First-principles data

- Os (P63/mmc): PBEsol+SOC density of states within about 0.2 eV of the Fermi level 0.603 states/eV per atom, mean Fermi velocity 7.502 10⁵ m/s
- PtNiAl2(100) surface (No. 139), film thickness 10.4 Å: GGA-PBEsol density of states within about 0.2 eV of the Fermi level 0.410 states/eV per atom
- WSiGe (Pmmn), (010) surface, 4.0 Å film: GGA-PBEsol density of states within about 0.2 eV of the Fermi level 1.089 states/eV per atom
- Ta3NbC4 (C2/m), (010) surface, 7.9 Å film: GGA-PBEsol density of states within about 0.2 eV of the Fermi level 0.497 states/eV per atom
- palladium (Pd) (No. 227), (001) slab, film thickness 4.8 Å: r2SCAN meta-GGA density of states within about 0.2 eV of the Fermi level 1.764 states/eV per atom
- ordered ZrSSe0.5Te0.5 (No. 6), freestanding sheet, 2-layer: PBE+D3(BJ) (remark: doubtful) density of states within about 0.2 eV of the Fermi level 0.129 states/eV per atom
- CaF2-type cobalt disilicide(110) surface, film thickness 7.6 Å: GGA-PBE density of states within about 0.2 eV of the Fermi level 0.691 states/eV per atom
- ZrSn2 (No. 70): r2SCAN meta-GGA density of states within about 0.2 eV of the Fermi level 0.337 states/eV per atom